{"compound": "gas-phase ion-pair formation e⁻ + n-C3F7I → n-C3F7⁺ + I⁻ + e⁻", "system": "parent molecule: heptafluoro-1-iodopropane", "method": "B2GP-PLYP-D3(BJ)//ωB97X-D3(BJ)", "remark": "not checked against measurements", "thermodynamic threshold energy at 0 K [eV]": 8.38}
{"compound": "ruthenium monoaluminide (RuAl)", "space_group": "No. 221", "system": "Cu randomly substituted for Ru, 6.1 per 100 lattice sites, or 12% of the Ru sites", "method": "DFT-PBEsol", "density [g/cm3]": 7.79, "volume change relative to the perfect crystal with the same number of lattice sites (uncertainty at least 0.5 percentage points) [%]": -0.2}
{"compound": "gallium mononitride (GaN)", "system": "interstitial Ni, in its lowest form at each charge", "method": "DFT-HSE06", "remark": "not checked against measurements", "(+2/+1) charge transition level above the VBM [eV]": 1.26, "pressure coefficient of ε(+2/+1) − EV [meV/GPa]": 8, "d[EC − ε(+2/+1)]/dP [meV/GPa]": 31}
{"compound": "a-SiO2 slab with 4.1 surface OH per nm²", "system": "H2O adsorbed on a full inhibitor layer of butylphosphonic acid (bound by BuPO3H2 + OH* → PC4H10O3* + H2O; 3.4 per nm²), 1.45 nm² cell", "method": "ωB97M-V//r2SCAN+rVV10", "remark": "r2SCAN+rVV10 missed its lab check on layers' densities and losses; one patch of a glass that a learned potential made; the slab has a lower form", "E_ads of the molecule (negative = bound) [eV]": -0.81}
{"compound": "non-crystalline In–Ga–Zn oxide with [In]:[Ga]:[Zn] = 2:1:2", "system": "O atom (bonded to 2 In and 1 Ga; 2.72 Å from the defect) at interstitial H (charge -1; as H on metal; nearest metals In at 1.9 Å, In at 2.0 Å, Zn at 3.1 Å, Zn at 3.2 Å and In at 3.3 Å)", "method": "DFT-r2SCAN", "remark": "such values missed their lab check; a learned potential made the glass; the structure isn't a minimum in HSE06; usually not the lowest form at this charge", "¹⁷O quadrupole coupling constant (C_Q) [MHz]": 5.83, "asymmetry parameter η of the electric field gradient tensor": 0.07}
{"compound": "the gas-phase dissociation TiH2F2⁻ → TiH2F⁻ + F", "method": "ωB97M-V//ωB97X-D3(BJ)", "remark": "not checked against measurements", "E_diss at 0 K [eV]": 6.64}
{"compound": "bare (110)-oriented In0.5Ga0.5As substrate", "system": "etch step HF(g) → F (on 1 In) + H (on 1 As) (HF splitting its H-F bond, starting over In and As), 1.46 nm² cell", "method": "transition-state theory on RPBE//r2SCAN+rVV10", "remark": "not checked against measurements; the alloy is an ordered stand-in", "log10 of the reaction rate per free site in s⁻¹ from the gas phase at 1 Torr and 250 °C": 2.8, "log10 of the reaction rate per free site in s⁻¹ from the gas phase at 1 Torr and 600 °C": 2.9, "log₁₀ of the surface reaction rate constant k (s⁻¹) from the adsorbed state at 25 °C": 8.2, "log₁₀ of the surface reaction rate constant k (s⁻¹) from the adsorbed state at 250 °C": 9.9}
{"compound": "zinc-blende boron nitride", "system": "Si replacing B, in its lowest form at each charge", "method": "DFT-r2SCAN", "remark": "one charge would lose its carrier to a band; not checked against measurements", "(+1/-1) charge transition level above the VBM [eV]": 5.09, "pressure coefficient of ε(+1/-1) − EV [meV/GPa]": 11, "d[EC − ε(+1/-1)]/dP [meV/GPa]": -8}
{"compound": "hydrogenated amorphous Si network (H12Si108) in which 10% of the atoms are H", "system": "one HF molecule, at one cell's bottleneck, in a ring of 16 Si atoms, centred 1.39 Å from the nearest atom of the undisturbed glass, closest contact H to H 1.22 Å", "method": "r2SCAN+rVV10", "remark": "a learned potential made the glass; for the intact gas, which may also react with the glass", "diffusion jump length λ [angstrom]": 5.3, "maximum net displacement of a glass atom in the jump over the barrier [angstrom]": 0.2, "barrier height of that single hop above the higher of its two minima, at coarser numerical settings [eV]": 0.96, "single-jump Ea from the more stable side (coarser settings) [eV]": 0.97}
{"compound": "gaseous CCl3Br", "system": "name: bromotrichloromethane", "method": "PBE0-D3(BJ)//ωB97X-D3(BJ)", "vertical ionization potential [eV]": 10.58}
{"compound": "interstitial hydrogen in amorphous InGaZnO4", "system": "mean over sites", "method": "HISS + transition-state theory with r2SCAN prefactors", "remark": "a learned potential made the glass; not checked against measurements", "log10(k/s⁻¹) for the lowest-barrier proton transfer between O atoms at 100 °C, q = +1": 4.0, "log10(k/s⁻¹) for the lowest-barrier proton transfer between O atoms at 250 °C, q = +1": 6.6, "log10(k/s⁻¹) for the lowest-barrier proton transfer between O atoms at 400 °C, q = +1": 8.0}
{"compound": "antipolar orthorhombic (Pbca) Hf0.5Zr0.5O2 doped with 12.5 cat.% Gd, charge-compensated by oxygen vacancies on 3.12% of the O sites", "system": "stress-free, one quasi-random Hf14Zr14Gd4O62 cell", "method": "DFT-r2SCAN", "remark": "not checked against measurements", "pseudocubic short-axis length [angstrom]": 5.085, "bpc (apc ≤ bpc ≤ cpc) [angstrom]": 5.149, "longest pseudocubic lattice parameter [angstrom]": 5.279}
{"compound": "lone Co atom adsorbed on Cl-covered Si(100)-2×1 (two Cl per dimer, one on each Si atom)", "method": "transition-state theory on r2SCAN+rVV10", "remark": "this method missed its lab check on barriers; the search for paths was incomplete; it lies within the top layers, so is no ordinary adatom; may depend on the cell and k-mesh; functionals disagree on its spin", "site-to-site jump frequency per path along the easiest direction at 25 °C [s⁻¹]": 8.2e-07, "site-to-site jump frequency per path along the easiest direction at 100 °C [s⁻¹]": 0.0057, "site-to-site jump frequency per path along the easiest direction at 250 °C [s⁻¹]": 140, "site-to-site jump frequency per path along the easiest direction at 400 °C [s⁻¹]": 38000}
{"compound": "cleavage of free SiH2Cl2⁺ into SiH2Cl and Cl with the charge retained on the Cl fragment", "method": "ωB97M-V//ωB97X-D3(BJ)", "remark": "not checked against measurements", "E_diss at 0 K [eV]": 6.54}
{"compound": "gas-phase dissociative electron attachment e⁻ + As(OEt) → As + OEt⁻", "method": "r2SCAN-D4//ωB97X-D3(BJ)", "remark": "not checked against measurements", "thermodynamic threshold energy at 0 K [eV]": 1.15}
{"compound": "bare Ru(0001)", "system": "RuO4 adsorbed on a full inhibitor layer of 1,3-dimethylimidazol-2-ylidene (bound by IMe → C5H7N2* + ½ H2; 3.8 per nm²), less one molecule per cell,, 1.57 nm² cell", "method": "r2SCAN+rVV10", "remark": "not checked against measurements", "E_ads of the molecule (negative = bound) [eV]": -4.93}
{"compound": "hydrogen-passivated Si0.5Ge0.5(100)-2×1 surface with a single H bonded to every dimer atom", "system": "etch step (*Si)2(*SiH)Ge(OH) + H2O(g) → (*Si)(*SiH)Ge(OH)2 + *SiH (H2O breaking the Ge-Si back bond), at the Ge that starts bonded to O at 1.81, Si at 2.40, Si at 2.42 and Si at 2.46 Å, whose 2.42 Å bond breaks, 1.22 nm² cell", "method": "transition-state theory on HSE06-D3(BJ)//r2SCAN+rVV10", "remark": "r2SCAN+rVV10 missed its lab check on barriers; one random arrangement of the alloy", "log10 of the reaction rate per free site in s⁻¹ from the gas phase at 1 Torr and 25 °C": -20.8, "log10 of the reaction rate per free site in s⁻¹ from the gas phase at 1 Torr and 250 °C": -11.1, "log10 of the reaction rate per free site in s⁻¹ from the gas phase at 1 Torr and 600 °C": -5.9, "log₁₀ of the surface reaction rate constant k (s⁻¹) from the adsorbed state at 25 °C": -17.9, "log₁₀ of the surface reaction rate constant k (s⁻¹) from the adsorbed state at 250 °C": -5.5, "log₁₀ of the surface reaction rate constant k (s⁻¹) from the adsorbed state at 600 °C": 1.1}
{"compound": "wz-AlN", "system": "stress-free", "method": "DFT-HSE06", "remark": "the same calculation in r2SCAN+rVV10 missed its lab check", "ion-clamped dielectric constant perpendicular to c": 4.13, "optical dielectric constant along the c-axis": 4.31}
{"compound": "amorphous In-Ga-Zn oxide (In:Ga:Zn = 1:3:2)", "system": "O atom (bonded to 2 Ga and 1 Zn at 1.82 to 2.02 Å), defect-free, quenched sample 2", "method": "LAK on r2SCAN geometries", "remark": "such values missed their lab check; a learned potential made the glass", "¹⁷O quadrupole coupling constant (C_Q) [MHz]": 4.39}
{"compound": "bare W(110) surface", "system": "MoCl5 adsorbed on a full inhibitor layer of aniline (bound by aniline → C6H6N* + ½ H2; 2.0 per nm²), 1.48 nm² cell", "method": "transition-state theory on rev-vdW-DF2//r2SCAN+rVV10", "remark": "not checked against measurements; with estimated vibrations", "Arrhenius activation energy Ea,des for desorption of the intact molecule, T = 400 °C [eV]": 3.25, "log10 of the rate coefficient for molecular desorption in s⁻¹ at 250 °C": -12.7, "log10 of the rate coefficient for molecular desorption in s⁻¹ at 400 °C": -5.7, "log10 of the rate coefficient for molecular desorption in s⁻¹ at 550 °C": -1.3}
{"compound": "nickel monosilicide (NiSi)", "space_group": "No. 62", "system": "freestanding 3.07 nm thick membrane with (100) surface orientation, made, 48 atomic layers, both faces Si-terminated and cut 0.87 Å above the next Ni layer, 300 K, current along [010], by projection on atomic spheres", "method": "DFT-r2SCAN", "percentage of ballistic conductance due to states more than 75% localized within 5 Å of the surface [%]": 4}
{"compound": "HfF4(100) carrying one additional HfF4 formula unit", "system": "reaction HfCl* + F* + HCl(g) → HfCl2* + HF(g) at the added Hf atom (originally bonded to 6 F), 1.52 nm² cell", "method": "HSE06-D3(BJ)//r2SCAN+rVV10", "remark": "not checked against measurements", "energy change on ligand uptake [eV]": 0.30}
{"compound": "the gas-phase dissociative ionization e⁻ + Si2H4 → Si2H3⁺ + H + 2 e⁻", "system": "parent molecule: disilene", "method": "CCSD(T)//ωB97X-D3(BJ)", "remark": "not checked against measurements", "thermodynamic threshold energy at 0 K [eV]": 10.90}
{"compound": "Cl atom elimination from PtCl2(CO) upon gas-phase electron capture to leave the PtCl(CO)⁻ anion", "method": "PBE0-D3(BJ)//ωB97X-D3(BJ)", "remark": "not checked against measurements", "thermodynamic threshold energy at 0 K [eV]": -0.92}